Simulation summary

Formula, System, Theory, Remark, Isotropic ¹⁷⁷Hf hyperfine coupling a [MHz], Axial ¹⁷⁷Hf hyperfine coupling b (A∥ = a + 2b) [MHz]
monoclinic HfO2, "Si_Hf-C_O associate, charge -1, spin 1/2, on the O site with 4 Hf at a mean 2.20 Å, about C1 symmetry, nucleus: Hf with 6 O at 2.03 to 2.26 Å and 1 C at 2.38 Å, 2.38 Å from the atom with the most spin", DFT-HSE06, this charge is never the stable one; the isotropic part lacks core polarization, 85.8, 10.0